r²SCAN+rVV10 shifted to the HSE06 gap gives Na2LiNpCl8 [P2/m] a long-wavelength refractive index of 1.93, a high-frequency relative permittivity of 3.72, a n(589 nm) of 1.79, a long-wavelength refractive-index anisotropy of 0.132, a Δn at 589 nm of 0.213 and an E_onset (direct absorption, α = 1/μm) of 1.45 eV.

r²SCAN+U predicts that NiMn3Cm4O12 [P-1] has a magnitude of the Ni spin magnetic moment with spin-orbit coupling of 1.65 μB, an abs(ms) on Cm (SOC) of 6.20 μB and a total spin magnetization with SOC of 14.34 μB per formula unit.

r2SCAN gives layered perovskite Ca3Ti2O7 a hole mass parallel to the c-axis of 5.3 m₀, a b-axis hole effective mass of 6.3 m₀ and an a-axis hole mass mh,a of 16 m₀.

r²SCAN+U+rVV10 shifted to the HSE06 gap gives TlTi2Br6 [C2/m] a refractive index at 589 nm for light polarized along b of 1.70, an index of refraction for 589 nm light polarized perpendicular to the bc-plane of 2.07 and an index of refraction along c at a wavelength of 589 nm of 2.15.

r2SCAN predicts that Ti3GeN2 [P63/mmc] has an average Ti Bader charge of 1.59 e, an average Ge Bader charge of -1.08 e and an average N Bader charge of -1.85 e.

r2SCAN gives calcium nitride hydride [Fd-3m] an electron band mass of 1.60 m₀.

r²SCAN + SOC gives C2H10N12O [P-1] a valence-band spin-splitting energy of 0.00 meV, a valence-band spin-splitting constant of 0.00 eV Å, a spin-splitting energy ΔE (CB) of 0.00 meV and a k-linear conduction-band spin-splitting coefficient of 0.00 eV Å.

r²SCAN+U predicts that Ba2ZnFeO6 [Fm-3m] (remark: metallic, and in good metals electrons carry most of the heat) has a K/μ of 2.31, a longitudinal sound velocity of 5.53 km/s, a transverse speed of sound of 2.90 km/s, an average speed of sound of 3.24 km/s, a Debye characteristic temperature of 414 K and a minimum phonon thermal conductivity of 1.2 W m⁻¹ K⁻¹.